Simulation summary

Q: What does r2SCAN give for PdAgAu$_{14}$ (space group Amm2, orthorhombic)?
A: The average Bader charge of Pd is 0.03 e, the average Bader charge of Ag is 0.29 e and the average Bader charge of Au is -0.02 e.

Q: What does r2SCAN+rVV10 give for ScTi$_{4}$Te$_{8}$ (space group R-3m, rhombohedral)?
A: The average Bader charge of Sc is 1.64 e, the average Bader charge of Ti is 1.45 e and the average Bader charge of Te is -0.93 e.

Q: What does r2SCAN give for Mn9YSi2 (space group I4_1/amd, No. 141)?
A: The average Bader charge of Y is 1.69 e, the average Bader charge of Mn is 0.03 e and the average Bader charge of Si is -1.00 e.

Task: estimate the r2SCAN result for BaMnFeAs$_{2}$ (space group I-4m2, tetragonal).
Answer: average Bader charge of Ba 1.36 e, average Bader charge of Mn 0.75 e, average Bader charge of Fe 0.53 e and average Bader charge of As -1.32 e

Q: What does r2SCAN give for Ba$_{2}$AuGa$_{4}$Ge$_{3}$ (space group P-4m2, tetragonal)?
A: The average Bader charge of Ba is 1.27 e, the average Bader charge of Au is -1.01 e, the average Bader charge of Ga is 0.09 e and the average Bader charge of Ge is -0.64 e.

Q: What does r2SCAN+rVV10 give for Mg$_{5}$HgBr$_{12}$ (space group C2/m, monoclinic)?
A: The average Bader charge of Mg is 1.71 e, the average Bader charge of Hg is 0.76 e and the average Bader charge of Br is -0.78 e.

Q: What does r2SCAN give for Ti4Nb2In3N3 (space group C2/c)?
A: The average Bader charge of Ti is 1.43 e, the average Bader charge of Nb is 1.04 e, the average Bader charge of In is -0.72 e and the average Bader charge of N is -1.87 e.

Q: What does r2SCAN give for SrGa2S4 (space group Fddd)?
A: The average Bader charge of Sr is 1.59 e, the average Bader charge of Ga is 1.32 e and the average Bader charge of S is -1.06 e.

Q: What does r2SCAN give for Mg$_{3}$Rh$_{2}$Cu (space group P4/mmm, tetragonal)?
A: The average Bader charge of Mg is 1.57 e, the average Bader charge of Rh is -1.77 e and the average Bader charge of Cu is -1.19 e.

Q: What does r2SCAN give for Rb$_{3}$La(PO$_{4}$)$_{2}$ (space group P-3m1, trigonal)?
A: The average Bader charge of Rb is 0.88 e, the average Bader charge of La is 2.27 e, the average Bader charge of P is 3.85 e and the average Bader charge of O is -1.58 e.

Task: estimate the r2SCAN+rVV10 result for Y$_{3}$AsTe$_{3}$ (space group P6$_{3}$/m, hexagonal).
Answer: average Bader charge of Y 1.84 e, average Bader charge of As -1.81 e and average Bader charge of Te -1.24 e

Task: estimate the r2SCAN+U result for CsFeF$_{3}$ (space group C2/c, monoclinic).
Answer: average Bader charge of Cs 0.92 e, average Bader charge of Fe 1.58 e and average Bader charge of F -0.83 e